At the DFT (PBE) level, Ge3Si3N8 in P-6 (under biaxial strain of +1.6% in the (11-20) plane) shows an E(ε) − E(0) of 6.661 meV atom⁻¹ and an average in-plane normal stress (+ tensile, − compressive) of 5.974 GPa.

According to MACE-MPA-0 (machine-learned potential), LaCr2BO6 in R32 (+1.5% shear strain between [1-100] and [0001]) has an E(ε) − E(0) of 0.254 meV atom⁻¹ and a shear stress of 0.491 GPa.

According to DFT (r2SCAN), NbNaS2 in P63/mmc (under biaxial strain of -3.6% in the (10-10) plane) has an E(ε) − E(0) of 28.46 meV atom⁻¹ and an average in-plane normal stress (+ tensile, − compressive) of -7.237 GPa.

At the GFN1-xTB (tight binding) level, GeSi11 in P-4m2 (under biaxial strain of +2.4% in the (001) plane) shows an E(ε) − E(0) of 9.755 meV atom⁻¹ and an average in-plane normal stress (+ tensile, − compressive) of 2.842 GPa.

At the PBE+D3(BJ) level, MoZrS4 in P-6m2 (ε = +1.5% along [11-20], all other strain components zero) shows an E(ε) − E(0) of 1.955 meV atom⁻¹ and an axial stress under uniaxial loading (tensile positive) of 2.343 GPa.

At the MACE-MPA-0 (machine-learned potential) level, Ta2ScYO8 in P2 (+1% strain applied along the [010] axis) shows an E(ε) − E(0) of 0.465 meV atom⁻¹ and an axial stress under uniaxial loading (tensile positive) of 1.199 GPa.

According to DFT (PBEsol), Sr2HfTiO6 in Amm2 (+1.5% shear strain between [001] and [100]) has an E(ε) − E(0) of 0.752 meV atom⁻¹ and a shear stress of 1.237 GPa.

At the DFT (PBEsol) level, Pb5AgLa in P4/mmm (under biaxial strain of -0.75% in the (001) plane) (remark: doubtful) shows an E(ε) − E(0) of 0.191 meV atom⁻¹.

At the MACE-MPA-0+D3(BJ) (machine-learned potential) level, GaAl2P2As in P3m1 (+2% strain applied along the [11-20] axis) shows an E(ε) − E(0) of 2.903 meV atom⁻¹ and an axial stress under uniaxial loading (tensile positive) of 2.198 GPa.

At the DFT (PBE) level, LuYAl2O6 in R32 (-2% biaxial strain in the (0001) plane) shows an E(ε) − E(0) of 13.37 meV atom⁻¹ and an average in-plane normal stress (+ tensile, − compressive) of -10.46 GPa.

At the PET-OMat-S (machine-learned potential) level, perovskite barium zirconium sulfide (under biaxial strain of -3% in the (010) plane) shows an E(ε) − E(0) of 16.90 meV atom⁻¹ and an average in-plane normal stress (+ tensile, − compressive) of -3.378 GPa.

According to GFN1-xTB (tight binding), Ge3Si in P63mc (sheared by +1.5% between the [0001] and [1-100] axes) has an E(ε) − E(0) of 0.510 meV atom⁻¹ and a shear stress of 0.458 GPa.

According to SevenNet-0 (machine-learned potential), TaVGe4 in Pmc21 (-1% strain applied along the [001] axis) has an E(ε) − E(0) of 0.565 meV atom⁻¹ and an axial stress under uniaxial loading (tensile positive) of -1.059 GPa.

At the MACE-MPA-0 (machine-learned potential) level, TiZr2HfSi4 in Pm (under biaxial strain of +1.6% in the (100) plane) shows an E(ε) − E(0) of 8.832 meV atom⁻¹ and an average in-plane normal stress (+ tensile, − compressive) of 5.027 GPa.

At the revPBE level, GeScInSe4 in I-4m2 (+3% biaxial strain in the (001) plane, other dimensions held) shows an E(ε) − E(0) of 18.12 meV atom⁻¹ and an average in-plane normal stress (+ tensile, − compressive) of 3.010 GPa.

According to DFT (PBEsol), TiCa2SiO6 in P4/mmm (-0.5% strain applied along the [110] axis) has an E(ε) − E(0) of 0.303 meV atom⁻¹ and an axial stress under uniaxial loading (tensile positive) of -1.632 GPa.

According to DFT (PBE), rhombohedral aluminum carbide in R-3m (under biaxial strain of -1.5% in the (0001) plane) has an E(ε) − E(0) of 7.179 meV atom⁻¹ and an average in-plane normal stress (+ tensile, − compressive) of -6.765 GPa.

At the PET-MAD-S 1.6 (machine-learned potential) level, LuPdIn in P-62m (-1% biaxial strain in the (0001) plane) shows an E(ε) − E(0) of 1.021 meV atom⁻¹ and an average in-plane normal stress (+ tensile, − compressive) of -0.783 GPa.

At the PET-MAD-S 1.6 (machine-learned potential) level, Bi3Ni4Sb in P-6m2 (+1.5% strain applied along the [1-100] axis) shows an E(ε) − E(0) of 1.470 meV atom⁻¹ and an axial stress under uniaxial loading (tensile positive) of 1.689 GPa.

According to rev-vdW-DF2, GeSb2SeTe3 in R3m (ε = -2.25% along [11-20], all other strain components zero) has an E(ε) − E(0) of 3.997 meV atom⁻¹ and an axial stress under uniaxial loading (tensile positive) of -1.937 GPa.

According to DFT (r2SCAN), GaSc4Y3N8 in Pmmm (-1% strain applied along the [100] axis) has an E(ε) − E(0) of 1.352 meV atom⁻¹ and an axial stress under uniaxial loading (tensile positive) of -3.446 GPa.

At the DFT (PBE) level, cubic barium titanate in Pm-3m (under biaxial strain of -2% in the (001) plane) shows an E(ε) − E(0) of 11.10 meV atom⁻¹ and an average in-plane normal stress (+ tensile, − compressive) of -6.840 GPa.

At the DFT (PBEsol) level, lanthanum scandate in P63/mmc (+1% strain applied along the [0001] axis) shows an E(ε) − E(0) of 0.591 meV atom⁻¹ and an axial stress under uniaxial loading (tensile positive) of 1.397 GPa.

At the GFN1-xTB (tight binding) level, B7N4P3 in R3m (under biaxial strain of +0.75% in the (0001) plane) shows an E(ε) − E(0) of 1.570 meV atom⁻¹ and an average in-plane normal stress (+ tensile, − compressive) of 3.905 GPa.

At the MACE-MPA-0 (machine-learned potential) level, CoRh in P3m1 (under biaxial strain of +2.4% in the (0001) plane) shows an E(ε) − E(0) of 20.51 meV atom⁻¹ and an average in-plane normal stress (+ tensile, − compressive) of 9.977 GPa.

At the MACE-MPA-0 (machine-learned potential) level, SnMnCs2Te4 in Fddd (ε = +3.6% along [010], all other strain components zero) shows an E(ε) − E(0) of 2.052 meV atom⁻¹ and an axial stress under uniaxial loading (tensile positive) of 0.408 GPa.

According to PET-MAD-S 1.6 (machine-learned potential), Ta3WMo4N4 in P4mm (-0.75% biaxial strain in the (001) plane) has an E(ε) − E(0) of 2.488 meV atom⁻¹ and an average in-plane normal stress (+ tensile, − compressive) of -4.412 GPa.

At the MEAM (force field) level, AlNi2 in P-3m1 (under biaxial strain of +2% in the (11-20) plane) (remark: doubtful: this method may have relaxed the cell to another structure than the given one) shows an E(ε) − E(0) of 7.208 meV atom⁻¹ and an average in-plane normal stress (+ tensile, − compressive) of 4.185 GPa.

At the optB88-vdW level, HfSnS2Se2 in P3m1 (+2% biaxial strain in the (0001) plane) shows an E(ε) − E(0) of 7.943 meV atom⁻¹ and an average in-plane normal stress (+ tensile, − compressive) of 2.508 GPa.

At the PET-OMat-S (machine-learned potential) level, tetragonal lithium indium oxide (under biaxial strain of -2.4% in the (001) plane) shows an E(ε) − E(0) of 8.121 meV atom⁻¹ and an average in-plane normal stress (+ tensile, − compressive) of -4.319 GPa.

According to PET-OMat-S (machine-learned potential), NiAs-type molybdenum mononitride in P63/mmc (under biaxial strain of -1.6% in the (10-10) plane) has an E(ε) − E(0) of 10.81 meV atom⁻¹ and an average in-plane normal stress (+ tensile, − compressive) of -10.92 GPa.

According to PBE+D3, Sn2GeSi in P-4m2 (under biaxial strain of -1% in the (001) plane) has an E(ε) − E(0) of 1.570 meV atom⁻¹ and an average in-plane normal stress (+ tensile, − compressive) of -0.903 GPa.